At the r²SCAN+rVV10 level, the β-NaFeO2-type MgSiN2(010)–Pb(111) interface shows an interfacial spacing d of 2.57 Å. According to r²SCAN+rVV10, the orthorhombic perovskite-type SrHfO3(001)–Bi(0001) interface has an interfacial spacing d of 2.42 Å. At the r²SCAN+rVV10 level, the rock salt-type NaCl(110)–Mo(110) interface shows an interfacial spacing d of 2.38 Å. At the r²SCAN+rVV10 level, the TiSi2(010) (C49 type)–Ta(110) interface shows an interfacial spacing d of 1.91 Å. According to r²SCAN+rVV10, Al3Sc(111) on Pt2Si(100) (ThH2 structure) has an interfacial spacing d of 2.12 Å. According to r²SCAN+rVV10, the scheelite-type BaWO4(001)–Pd(001) interface has an interfacial spacing d of 2.11 Å. At the r²SCAN+rVV10 level, Mg(0001) on Ta-ended TaN(0001) (ε-TaN structure) shows an interfacial spacing d of 2.26 Å. At the r²SCAN+rVV10 level, the spinel-type MgAl2O4(001)–Au(001) interface shows an interfacial spacing d of 2.61 Å.